- Rb₂MoF₆ [I4/mmm, No. 139]: r2SCAN+U (remark: the magnetic order is undecided) largest atomic magnetic moment 1.08 Bohr magnetons, μ_0M_s 0.14 T, energy of the lowest non-ferromagnetic order relative to the ferromagnetic state 0.0 meV per magnetic atom
- CrF₂ [Cmce, No. 64]: r2SCAN+U energy of the lowest non-ferromagnetic order relative to the ferromagnetic state -107.6 meV per magnetic atom
- YCo2RuB2 [Cmmm], no spin: r2SCAN meta-GGA average volume per atom 11.5 Å³/atom
- Fr₂CdNiF₆ [Fm-3m, No. 225]: r2SCAN+U formation energy per atom -2.61 eV atom⁻¹
- Cs₂AgAs₂O₇ [Imm2, No. 44]: r2SCAN meta-GGA computed smallest direct band-gap energy Eg,dir 0.92 eV
- Cd₃GaSbTe₃ [R3m, No. 160]: r2SCAN+D3 net magnetization 0.00 Bohr magnetons per atom
- Th₃Ni₂S₂ [R-3m, No. 166], spin polarization neglected: r2SCAN meta-GGA average volume per atom 21.7 Å³/atom
- NaN₃ [P6₃/mmc, No. 194]: rev-vdW-DF2 net magnetization 0.00 Bohr magnetons per atom
- CaNi₄B [P6/mmm, No. 191]: r2SCAN meta-GGA bulk modulus K 151 GPa
- ScCoH4 [Cmcm], no spin: r2SCAN meta-GGA computed band-gap energy 0.00 eV
- Ba₂MnNbO₆ [I4/mmm, No. 139]: GGA-PBE formation energy per atom -2.62 eV atom⁻¹
- BiSc₃O₄Cl₄ [Cmm2, No. 35]: r2SCAN+rVV10 average volume per atom 19.5 Å³/atom